Simulation summary

Fe4Co3Pd [P4/mmm, No. 123] by MACE-MPA-0 (machine-learned potential) → bulk modulus 187 GPa
wurtzite GaAs [P63mc] by PET-OMat-S (machine-learned potential) → bulk modulus 58 GPa; vs observed: GaAs (cubic, F-43m): bulk modulus 75 GPa
HgCdSeTe [P4/mmm, No. 123] by PET-OMat-S (machine-learned potential) → bulk modulus 52 GPa
wurtzite InP by PBE → bulk modulus 59 GPa; vs observed: InP (cubic, F-43m): bulk modulus 71 GPa